## B-Nb2O5 [C2/c], Zn on Nb's site, with the pure elements as reservoirs
HSE06 results
remark: a hybrid suits this metal reservoir poorly; not checked against measurements
formation energy with Fermi level at valence band top (charge -3): 14.12 eV

## GaSb (F-43m) with Pb on 3.12% of the Ga sites (5.5×10²⁰ cm⁻³), periodic array of neutral dopants, at the undoped r2SCAN+rVV10 lattice
r2SCAN results
remark: not checked against measurements
calculated change in the band gap from the dopants' lattice strain alone: -0.098 eV

## single In adatom at a close-packed step of Cu(100)
transition-state theory on r2SCAN+rVV10 results
remark: this method missed its lab check on barriers
rate per path of hopping along the step's foot (25 °C): 1.7e+09 s⁻¹
rate per path of hopping along the step's foot (100 °C): 7e+09 s⁻¹
rate per path of hopping along the step's foot (250 °C): 3.4e+10 s⁻¹
rate per path of hopping along the step's foot (400 °C): 8.3e+10 s⁻¹

## single In adatom at a close-packed step of Au(100)
PBEsol results
energy at the step's foot relative to the terrace: -0.120 eV

## InP (F-43m) with Al on 1.56% of the In sites (3.1×10²⁰ cm⁻³), periodic array of neutral dopants, at the undoped r2SCAN+rVV10 lattice, no spin-orbit coupling
LAK on r2SCAN geometries results
remark: not checked against measurements
shift of the valence band edge on doping (aligned at the host's cores): -0.009 eV
spectral weight kept by the valence band edge: 99 %
share of the valence band edge on Al: 0.1 %
shift of the conduction band edge on doping (aligned at the host's cores): 0.002 eV
spectral weight kept by the conduction band edge: 100 %
share of the conduction band edge on Al: 0.4 %

## transition state of the gas-phase oxidative addition Ru(dmbd)(CO)2 + HF → RuH(dmbd)F(CO)2, singlet path; dmbd: 2,3-dimethylbutadiene
ωB97X-D3(BJ) results
magnitude of the imaginary frequency: 1077 cm-1
total Hirshfeld charge on the first reactant's atoms: 0.27 e

## potassium- and Ta-codoped perovskite BaTiO3 (1 K for Ba, 1 Ta for Ti, 8 f.u.), one quasi-random cell, stress-free, space group Cm, pseudocubic axes a ≤ b ≤ c
LDA results
remark: the same calculation in r2SCAN+rVV10 missed its lab check; the cell is polar, so this may be a frozen ferroelectric's response
soft-mode frequency along a: 160 cm-1
soft-mode frequency along b: 160 cm-1
soft-mode frequency along c: 151 cm-1
soft-mode share of the ionic permittivity along a: 0.26
soft-mode share of the ionic permittivity along b: 0.26
soft-mode share of the ionic permittivity along c: 0.12

## SiI3N(CH3)2 adsorbed on the TiSi2 (131) facet terminated by silicon and titanium (C54 structure, a axis shortest, c axis longest)
detailed balance with unit sticking on rev-vdW-DF2 results
remark: this method missed its lab check on binding energies; an adsorbed state has a lower form, perhaps behind a barrier; some starts fell apart, so it may be short-lived
log10 of the desorption rate constant in s⁻¹ (200 °C): -0.6
log10 of the desorption rate constant in s⁻¹ (300 °C): 2.6
log10 of the desorption rate constant in s⁻¹ (400 °C): 4.8

## the gas-phase dissociative ionization e⁻ + LaH(tBu)2 → La(tBu)2⁺ + H + 2 e⁻
B2GP-PLYP-D3(BJ)//ωB97X-D3(BJ) results
remark: not checked against measurements
thermochemical threshold energy at 0 K: 7.31 eV

## Ga vacancy near the pseudomorphic Al0.5Ga0.5N/GaN(0001) interface, 1.0 Å into the Al0.5Ga0.5N from interface 2, the N face, (000-1), of GaN against Al0.5Ga0.5N, at a site bonded to 4 N
TASK results
remark: one site in one model; the defect moves or rebonds away from this site; the same calculation in HSE06 missed its lab check
effective correlation energy U (charge +3): 1.03 eV

## amorphous indium-zinc oxide (1:5 In:Zn), O atom (bonded to 1 In and 3 Zn at 1.94 to 2.15 Å), defect-free, quenched sample 4
r2SCAN with semicore states results
remark: such values missed their lab check; a learned potential made the glass
quadrupole coupling C_Q of ¹⁷O: -3.45 MHz

## amorphous Al2O3 with 7.2 OH per nm², Cl atom (bonded to Ta; accepting an H bond from O; one of 4 alike) of intact adsorbed TaCl5, coverage 0.90 per nm²
PBEsol ΔSCF on r2SCAN+rVV10 geometries results
remark: not checked against measurements; one small patch, and a learned potential made the glass; the surface is metastable, as it has a lower form; a bond of the surface opens
core-level Cl 2p3/2 binding-energy shift (relative to Cl bonded to Ta in gaseous TaCl5, a mean over 5 such atoms): -2.70 eV

## wurtzite GaN with Ca on 16.7% of the cation sites and Si on 16.7% of the cation sites, (0001) film at 0% biaxial strain, one quasi-random Ga32Ca8Si8N48 cell, lowest unconstrained path found for polarization reversal in 48 formula units
HSE06 on r2SCAN+rVV10 geometries results
remark: not checked against measurements
switching barrier: 84.8 meV per formula unit

## monoclinic HfO2 [P21/c], Al on Hf's site next to Al on Hf's site, charge -1, spin 1/2, about C1 symmetry
HSE06 results
remark: this charge is never the stable one
net spin on all the Al atoms: -0.01 electrons
net spin on all the Hf atoms: -0.01 electrons
net spin on all the O atoms: 1.02 electrons

## wurtzite ZnO(10-10) fluorinated to 11.9 F/nm², C atom (in C2H6Ga; bonded to 3 H and Ga; one of 2 alike) of reacted GaMe3 (split into C2H6Ga (on F and O) and CH3 (on Zn)), coverage 0.75 per nm²
HSE06 ΔSCF on r2SCAN+rVV10 geometries results
remark: not checked against measurements; the surface is metastable, as it has a lower form; other products may be lower
core-level C 1s binding-energy shift (relative to C bonded to 3 H and Ga in gaseous GaMe3): 0.30 eV

## Ru2Al3 [I4/mmm, No. 139], Os2Al3-type structure, in shear on (110) along [1-10], other stresses relaxed
r2SCAN results
distance between the Al-Al neighbours that the load stretches most (at 0% shear strain): 3.076 Å
distance between the Al-Al neighbours that the load stretches most (at 1.4% shear strain): 3.098 Å
distance between the Al-Al neighbours that the load stretches most (at 3.5% shear strain): 3.132 Å
distance between the Al-Al neighbours that the load stretches most (at 7% shear strain): 3.192 Å
distance between the Al-Al neighbours that the load stretches most (at 10.5% shear strain): 3.255 Å
distance between the Al-Al neighbours that the load stretches most (at 14% shear strain): 3.321 Å

## amorphous mixed oxide of indium, gallium and zinc in the atomic proportions 2:1:3, Zn atom (with a share of the trapped electrons; neighbours O at 1.91, 2.01 and 2.07 Å; nearest metal In at 2.54 Å; 3.07 Å from the defect) at interstitial H (charge -1; as a hydroxyl; nearest metals Zn at 2.3 Å, Zn at 2.4 Å, Zn at 2.5 Å, Zn at 2.6 Å and In at 2.8 Å)
r2SCAN results
remark: not checked against measurements; a learned potential made the glass; metals trap two of the electrons, and in HSE06 such forms are almost never as stable as charge +1; includes a lasting rearrangement of the glass; without the cell's charged background, about 0.2 eV higher per unit of positive charge; with the core hole its sign may differ
initial-state Zn 1s binding-energy shift (relative to its element's mean in the defect-free film): 0.74 eV
initial-state Zn 1s binding-energy shift (relative to the same atom without the defect): 0.57 eV

## bare (110) face of In0.5Ga0.5As, C atom (bonded to O and 2 C, and to As of the surface) of intact adsorbed hexafluoroacetylacetone (enol), coverage 0.69 per nm²
HSE06 ΔSCF on r2SCAN+rVV10 geometries results
remark: not checked against measurements; the alloy is an ordered stand-in
core-level C 1s binding-energy shift (relative to C bonded to O and 2 C in gaseous Hhfac, 1.31, 1.36 and 1.52 Å from its heavy neighbours): -2.82 eV

## protolytic elimination of HCl from Ta(NH2)Cl4 + NH3 to form Ta(NH2)2Cl3 in the gas phase
CCSD(T)//ωB97X-D3(BJ) results
remark: the same calculation in ωB97M-V missed its lab check on transition metals' reaction enthalpies
reaction enthalpy at 298 K: 38.3 kJ/mol

## amorphous Si2N2O with 1.7 NH2, 3.4 OH and 3.4 NH per nm², F atom (in C2HF3O2; bonded to C; one of 3 alike) of reacted CF3COOH (inserted into a surface Si-N bond), coverage 0.85 per nm²
HSE06 ΔSCF on r2SCAN+rVV10 geometries results
remark: not checked against measurements; one small patch, and a learned potential made the glass; the surface is metastable, as it has a lower form; other products may be lower
core-level F 1s binding-energy shift (relative to F bonded to C in gaseous CF3COOH): -1.46 eV

## magnesium oxide, (Ga(Mg) + Sc(Mg)) complex, charge +1, spin 1/2, about C2v symmetry, nucleus: O with 1 Ga at 2.02 Å and 5 Mg at 2.11 to 2.15 Å, 2.02 Å from the atom with the most spin, mean of 2 alike
PBEsol on HSE06 geometries results
remark: this charge is never the stable one
isotropic ¹⁷O hyperfine coupling a: -88.4 MHz
axial ¹⁷O hyperfine coupling b (A∥ = a + 2b): -7.95 MHz
quadrupole coupling eQVzz/h of ¹⁷O: -2.09 MHz
net spin on the atom (in its Voronoi cell): 0.057 electrons

## Mo(CH2CHCH2)4 on the (110) surface of molybdenum precovered with 11.4 oxygen atoms per nm², 1.75 nm² cell
RPBE//rev-vdW-DF2 results
remark: the same calculation in rev-vdW-DF2 missed its lab check on clean surfaces; the layer has a lower arrangement that the search missed; it binds differently on the clean surface
change in adsorption energy from the clean surface (positive if weaker): 0.87 eV

## isolated slab with 10 metal-atom layers built from bulk ferroelectric Pca21 Hf0.5Zr0.5O2 in the (111) orientation, polar axis c, Hf and Zr in alternate planes, bare
r2SCAN+rVV10 results
remark: not checked against measurements
mean bond length in cation layer 1 (counted from the polarization's positive face): 2.109 Å
mean bond length in cation layer 2 (counted from the polarization's positive face): 2.130 Å
mean bond length in cation layer 3 (counted from the polarization's positive face): 2.131 Å
mean bond length in cation layer 4 (counted from the polarization's positive face): 2.131 Å
mean bond length in cation layer 5 (counted from the polarization's positive face): 2.131 Å
mean bond length in cation layer 6 (counted from the polarization's positive face): 2.130 Å

## Ga on Si's site near the interface of Si3N4 on the polar faces of GaN, 5.0 Å into the amorphous Si3N4 from interface 2, the N face, (000-1), of GaN against Si3N4, at a site bonded to 4 N
HISS results
remark: one site in one model; involves a charge at which the stack's own anions bond to each other; the same calculation in HSE06 missed its lab check
transition level above valence band of GaN (+1/0): 2.22 eV